We ran DFT-PBEsol on Ti2SiGe3 (space group #5) and found that its electron-phonon coupling constant λ is 0.277 and its electron mean free path at 300 K is 11.47 nm.
When intermetallic MgCuNiAl (space group #216) is calculated with DFT-r2SCAN, the electron-phonon coupling constant λ is 0.244 and the electron mean free path at 300 K is 18.27 nm.
When VW2N3 (space group Cm) (on the lattice of TaW2N3) is calculated with DFT-r2SCAN, the electron-phonon coupling constant λ is 1.051 and the electron mean free path at 300 K is 2.338 nm.
We ran DFT-r2SCAN on intermetallic ScTiW4 (space group #216) and found that its electron-phonon coupling constant λ is 0.205 and its electron mean free path at 300 K is 9.634 nm.